Calculated properties

With DFT-PBEsol, we obtain for Al–Re vacancy pair in orthorhombic Al6Re in Cmcm, no. 63 (remark: the same calculation in r2SCAN missed its lab check on diffusion in compounds; a lower path may exist; may depend on the cell's size) an Em (∥ a) of 3.56 eV, an activation energy for diffusion along a (formation + migration), stoichiometric crystal at 300 °C of 5.50 eV, a diffusion barrier along [100] with the lowest metastable state along the pathway as the energy zero of 2.95 eV, a migration energy along the b axis of 3.56 eV, a b-axis diffusion activation energy, E_f + Em, stoichiometric crystal at 300 °C of 5.50 eV and a migration barrier along the b axis relative to the lowest metastable state on the path of 2.95 eV.
Calculations on a slab model of the monoclinic HfO2 (001) surface (P21/c, free-standing, 7 cation layers) (adsorbate-free) with r2SCAN+rVV10 (remark: this method missed its lab check) yield a surface relaxation of the metal-layer spacing d_1,2 compared with the bulk crystal (first layer outermost, mean of both surfaces) of 1.6 %, a surface relaxation of the metal-layer spacing d_2,3 compared with the bulk crystal (first layer outermost, mean of both surfaces) of 1.2 % and a surface relaxation of the metal-layer spacing d_3,4 compared with the bulk crystal (first layer outermost, mean of both surfaces) of 0.8 %.
Calculations on one Ar atom in carbon-bridged OSG (SiCOH) with bridging CH2:O = 1:3 (model Si32C16O48H32) (in the ring of 10 Si, 3 C and 7 O atoms forming one cell's bottleneck, centered 1.68 Å from the closest atom of the undeformed glass, with a closest contact of 2.31 Å between Ar and H) with transition-state theory on r2SCAN+rVV10 (remark: not checked against measurements; the glass is a bond-switching model; uncertain by an order of magnitude or more; a real film may be far more permeable) yield a log₁₀ gas permeability in mol·m/(m²·s·Pa), that cell, dilute limit, 200 °C of -25.8 and a log₁₀ gas permeability in mol·m/(m²·s·Pa), that cell, dilute limit, 400 °C of -22.3.
Calculations on the aqueous cleavage of the Si-Si bond of Si(OH)2-Si on an edge of a ten-atom cage cut from silicon and capped with H, as on a (100) face (a cluster model of silicon) by OH⁻ (3 further explicit waters, etchant at 1 mol/L, associative path) with ωB97M-V/SMD//B3LYP-D4 (remark: this method missed its lab check) yield a Gibbs energy of activation at 25 °C taken as the largest increase from the reactants or any preceding minimum of 61.1 kJ/mol, a log₁₀(k_TST/s⁻¹) per bond (25 °C, [etchant] = 1 M) of 2.1 and a base-10 logarithm of the second-order rate constant per bond in L/(mol·s) from the Eyring equation at 25 °C and infinite dilution of 6.2.
Calculations on an extra magnesium atom in fluorosilicate glass (SiOF) with F content of 7% (electron chemical potential at midgap) with DD-PBE0 on r2SCAN geometries (remark: not checked against measurements; the glass is a bond-switching model) yield a q of the most stable charge state of 2 e.
With r2SCAN+rVV10, we obtain for the reaction H2(g) + Cl* → H* + HCl(g) (exchange with a surface group; the two bonds swap partners) at a surface Si atom on Cl-terminated Si(001)-(2×1) under +3.0% in-plane strain (2.51 nm² supercell) (remark: not checked against measurements) an activation barrier relative to the adsorbed state of 1.87 eV, an energy of the transition state above the separated reactants of 1.84 eV and a reverse activation barrier measured from the adsorbed final state of 1.19 eV.
Calculations on the reaction O-H* + Hf(MeCp)2Me(OMe) → O-Hf(MeCp)2Me* + MeOH (Hf(MeCp)2Me(OMe) = methoxo(methyl)bis(methylcyclopentadienyl)hafnium) on amorphous Al2O3 with 7.2 OH per nm² (2.22 nm² cell, gas at 10 Pa) with transition-state theory on optB88-vdW//r2SCAN+rVV10 (remark: r2SCAN+rVV10 missed its lab check on sticking probabilities; a lower path may exist; includes a rearrangement of the surface; one patch of a glass that a learned potential made; the slab has a lower form; with estimated vibrations) yield a log10 of the site-normalised net rate (s⁻¹) at 150 °C, parallel reactions not considered of 4.0, a log10 of the site-normalised net rate (s⁻¹) at 250 °C, parallel reactions not considered of 2.9, a log10 of the site-normalised net rate (s⁻¹) at 350 °C, parallel reactions not considered of 1.8 and a log10 of the site-normalised net rate (s⁻¹) at 450 °C, parallel reactions not considered of 0.9.
With r2SCAN+rVV10, we obtain for a short-circuited MoSi2(001)/HfO2(001)/MoSi2(001) capacitor with a ferroelectric Pca2_1 film and Si-terminated electrodes (8 cation planes thick, tetragonal MoSi2 strained to fit the film, abrupt single-domain model, polarization counted from cubic fluorite, at the interface that the polarization points away from) (remark: not checked against measurements) a vertical distance between the outermost film cations and the electrode's surface plane of 2.71 Å, an intralayer buckling of the electrode's 1st layer of 0.32 Å, a net charge of the nearer electrode half by Bader partitioning, normalised to interface area of 4.65 e/nm², an avg. Bader charge, outermost film O of -1.50 e and a maximum O–cation rumpling at the film's termination (positive for O outward) of 1.72 Å.
With ωB97M(2)//PBE0-D3(BJ), we obtain for the gas-phase reaction GeF4 → GeF3 + F a ΔH_diss(298 K) of the bond of 516.2 kJ/mol.
With harmonic transition-state theory on RPBE//rev-vdW-DF2, we obtain for CH3C(O)2CHC(CH3)O* → CH3C(CH)O* + CH3C(O)O* on Ni(111) a log10 of the forward rate constant in s⁻¹ at 200 °C of 11.8, a log10 of the forward rate constant in s⁻¹ at 300 °C of 12.1, a log10 of the forward rate constant in s⁻¹ at 400 °C of 12.3 and a common logarithm of the rate constant of the back reaction in s⁻¹ per site, at 300 °C and unit coverages of -7.2.
Calculations on the reaction Si-H + NH3 → Si-NH2 + H2 of one molecule with one Si-H bond in a-SiN:H with 20 at.% H (Si44N62H26 model) (for one representative 1.48 Å bond, attacked Si with Si–H 1.48 Å and Si–N 1.71, 1.75 and 1.75 Å, leaving H bonded to 1 Si) with rev-vdW-DF2 on r2SCAN+rVV10 geometries (remark: not checked against measurements; the glass is a bond-switching model) yield a reactant complex energy with respect to the isolated molecule and the empty glass of 0.00 eV.
With DD-r2SCAN, we obtain for Ir_Ga in monoclinic indium gallium zinc oxide (InGaZnO4) in P2/m, no. 10 (no cation disorder, net spin moment per supercell 1 μB in charge state +1 and 2 μB in charge state 0) (remark: a lower electronic state was found; such barriers missed their lab check, and real ones can be far lower) a Marcus barrier for conduction-band electron capture by the +1 charge state of 0.01 eV, a hole capture barrier Eb (classical, CCD, initial charge state q = 0) of 0.53 eV and a Marcus barrier for hole capture in charge state 0 of 0.39 eV.
With r2SCAN + harmonic transition-state theory, we obtain for oxygen vacancy near the a-HfO2/a-InGaZn4O7 interface (5.5 Å into the amorphous HfO2 from interface 2, total charge +1, reaction: H in the O vacancy → the vacancy + H on a nearby anion) (remark: one path at one site in one model; may include a change elsewhere in the stack; only H's modes are counted; no tunnelling; not checked against measurements) a deuterium kinetic isotope effect (kH/kD) on the forward rate constant at 125 °C of 1.6 and a deuterium kinetic isotope effect (kH/kD) on the forward rate constant at 400 °C of 1.4.
Calculations on the conversion of the adsorbates Al(CH3CH(CH2)CH3)3Br and TiBr3 into the adsorbates Al(CH3CH(CH2)CH3)2Br and Ti(CH3CH(CH2)CH3)Br3 on Al3Ti(110) terminated by aluminum with harmonic transition-state theory on RPBE//rev-vdW-DF2 yield a common logarithm of the rate constant of the back reaction in s⁻¹ per site, at 300 °C and unit coverages of 5.3.
Calculations on S substitution for W at the (114)[1-10] symmetric tilt GB in C11b-type WSi2 (areal solute density 1/0.82 nm⁻²) with DFT-PBEsol (remark: not checked against measurements; a lower, rearranged form isn't counted) yield a change in ideal work of separation per segregant atom, Rice-Wang thermodynamic model, segregant at its most favourable site on either fracture surface (negative if embrittling) of -2.28 eV.
Calculations on the defect pair formed by two off-centre O-on-Ir substitutionals in cubic iridium (Ir) in Fm-3m, no. 225 (108-site supercell, 3.05 Å apart, on lattice sites 3.85 Å apart, sharing no host neighbours, each O beside 3 Ir) with DFT-r2SCAN yield a V_rel(pair) − ΣV_rel(isolated defects) of 0.8 Å^3, a largest displacement among the host lattice atoms of 0.13 Å, a Bader charge on O of -0.80 e, a shortest O-Ir interatomic distance of 1.99 Å and a distance of the oxygen atom from its nominal lattice position of 1.17 Å.
With rev-vdW-DF2, we obtain for SiCl4 adsorbed on the W(110) surface a minimum bond length from adsorbed-species chlorine to surface tungsten of 2.76 Å and a maximum Cl-Si bond length within the adsorbate of 2.07 Å.
Calculations on Fe on Ga's site next to a vacancy of Ga in wurtzite GaN in P63mc (charge -3, spin 5/2, about C1 symmetry, nucleus: Fe with 4 N at 1.83 to 2.03 Å, part of the defect and with the most spin) with DFT-HSE06 yield an atomic spin population (Voronoi partitioning) of 4.066 electrons, a s-projected spin magnetization within the atom's PAW sphere of 0.022 electrons, a PAW-sphere p spin population of the atom of 0.085 electrons and a d-projected spin magnetization within the atom's PAW sphere of 3.867 electrons.
Calculations on the Cu(111) (fcc)/RuAl(110) (CsCl-type) contact (layers bottom-up, 18:8 surface cells, max. strain 1.3%, close-packed directions parallel) with DFT-r2SCAN (remark: this method missed its lab check; an idealized interface; it has moments that may be an artifact) yield a work of adhesion between the lower Cu and the upper RuAl of 3.15 J/m^2.
Calculations on the reaction RuCpEt(CO)2 → Ru(C5H5)Et(CO)* + CO (RuCpEt(CO)2 = dicarbonyl(cyclopentadienyl)(ethyl)ruthenium) on Cu2O(100) with 5.6 bridging OH per nm² (a model of copper's native oxide) (1.43 nm² cell) with optB88-vdW//r2SCAN+rVV10 (remark: r2SCAN+rVV10 missed its lab check on barriers; a lower path may exist) yield an activation energy from the adsorbed state of 1.73 eV and a saddle-point energy relative to the isolated reactants of 0.87 eV.
With ωB97X-D3(BJ), we obtain for gaseous Al(NEtMe2)⁺ (singlet, cation of: (ethyldimethylamine)aluminium) a zero-point energy correction of 4.136 eV.
With r2SCAN+SOC + Boltzmann transport with a constant mean free path, we obtain for TiOsSi in Ima2 (r2SCAN structure, axes c < a < b) (remark: not checked against measurements) an orbital MR (B ⊥ I, Bλ = 100 T nm, three-axis average) of 2.0 %, an orbital MR (B ⊥ I, Bλ = 1000 T nm, three-axis average) of 49 %, a longitudinal orbital MR (three-axis average, field × mean free path = 100 T nm) of 0.62 % and a longitudinal orbital MR (three-axis average, field × mean free path = 1000 T nm) of 13 %.
With r2SCAN+rVV10, we obtain for a free-standing (111) film of 5 cation layers cut from cubic (fluorite, Fm-3m) CeO2 (with 3 H2O taken up on each face per 51 Å² cell) (remark: not checked against measurements; sensitive to the arrangement of H) a mean M–(μ_3-O) bond distance on the face with the lower vacuum energy level of 2.29 Å, an average Bader charge of O bonded to 3 cations at the surface with the lower vacuum level of -1.15 e, a mean M–(μ_4-O) bond distance on the face with the lower vacuum energy level of 2.35 Å, an average Bader charge of O bonded to 4 cations at the surface with the lower vacuum level of -1.18 e, an average bond distance d_avg on the lower-vacuum-level face for OH coordinated by 1 cation of 2.39 Å and a mean q_Bader of OH bound to 1 cation (face with lower E_vac) of -0.69 e.
Calculations on an O atom (bonded to 3 In and 1 Ga; 2.54 Å from the defect) at an O vacancy holding one H (charge +1; as H on metal; the missing O was bonded to 3 In; nearest metals In at 2.1 Å, In at 2.2 Å, In at 2.4 Å, In at 3.1 Å and In at 3.2 Å) in In-Ga-Zn oxide (amorphous, 4:2:3 metal atomic ratio) with DFT-r2SCAN (remark: not checked against measurements; a learned potential made the glass; without the cell's charged background, about 0.2 eV higher per unit of positive charge; with the core hole its sign may differ) yield a ΔEB(O 1s, initial state) with respect to the pristine-film O average of 0.05 eV and an initial-state ΔBE(O 1s) vs. the same atom without the defect of 0.32 eV.